Computed values

r2SCAN+rVV10 gives a free-standing (-101) film of 8 cation layers cut from monoclinic (P21/c) HfO2 (with 3 NH3 taken up on each face per 35 Å² cell) (remark: not checked against measurements; some molecules are loosely bound and turn easily; sensitive to the arrangement of H) an expansion (+) or contraction (−) of the 7–8 cation layer spacing relative to bulk (numbering starts at the face with the higher vacuum level) of -2.3 %.

r2SCAN+rVV10 predicts that a free-standing ($\bar{1}$01) slab of monoclinic (P21/c) Hf$_{0.5}$Zr$_{0.5}$O$_{2}$ with 16 cation layers (layered order with Hf and Zr each on every other plane, no surface passivation) (remark: this method missed its lab check) has a bulk-referenced out-of-plane strain between cation planes 7 and 8 (labeled from the surface, two-face average) of 0.0 % and a bulk-referenced out-of-plane strain between cation planes 8 and 9 (labeled from the surface, two-face average) of 0.1 %.